Computed values

According to PET-OMat-S (machine-learned potential), Fe2In [P-3m1, no. 164] has a ΔEf of 0.2 eV atom⁻¹.

According to LAK, HfSn2 [Cmcm, no. 63] (remark: doubtful: it includes the strain energy of another functional's geometry) has a ΔEf of 0.0 eV atom⁻¹.

According to DFT (r2SCAN), La2AuZnSi2 [P-6m2, no. 187] has a ΔEf of -0.8 eV atom⁻¹.

At the hybrid DFT (HSE06) level, marcasite OsN2 shows a ΔEf of 0.6 eV atom⁻¹.

According to DFT (r2SCAN), wolframite-type MgWO4 [P2/c, no. 13] has a ΔEf of -2.7 eV atom⁻¹. As measured, it has a formation enthalpy of -345.2 kcal/mol (298 K).

According to DFT (PBEsol), ZnCd5SeSTe4 [P3m1] (2 + 2 superlattice) has a ΔEf of -0.4 eV atom⁻¹.

According to DFT (PBEsol), RbGaS2 [Ama2, no. 40] has a ΔEf of -1.0 eV atom⁻¹.

At the r²SCAN+SOC level, Pd3S [Cmcm, no. 63] shows a ΔEf of -0.3 eV atom⁻¹.

At the DFT (PBEsol) level, Y4PdPtAl2 [Pmm2, no. 25] (2/2 SL) shows a ΔEf of -0.7 eV atom⁻¹.

According to PET-OMat-S (machine-learned potential), NiB [Cmcm] has a ΔEf of -0.2 eV atom⁻¹. When it is measured, the formation enthalpy is -46.4 kJ/mol (orthorhombic, 298 K).

At the hybrid DFT (HSE06) level, HfNiCuAl [P-3m1, no. 164] shows a ΔEf of -0.5 eV atom⁻¹.

According to DFT-LDA, TiNi4 [R-3m, no. 166] (remark: doubtful: it includes the strain energy of another functional's geometry) has a ΔEf of 0.0 eV atom⁻¹.

At the DFT (r2SCAN) level, Y2TaNbO8 [I-4] (1 + 1 superlattice) shows a ΔEf of -3.6 eV atom⁻¹.

At the optB88-vdW level, CoAg2NiAl4 [Pmmm, no. 47] (remark: doubtful: it includes the strain energy of another functional's geometry) shows a ΔEf of -0.3 eV atom⁻¹.

According to DFT-LDA, BaPdRuSiGe [C222, no. 21] (1/1 SL) has a ΔEf of -0.6 eV atom⁻¹.

According to vdW-DF-cx, W4Cr [R-3m, no. 166] (remark: doubtful: it includes the strain energy of another functional's geometry) has a ΔEf of 0.1 eV atom⁻¹.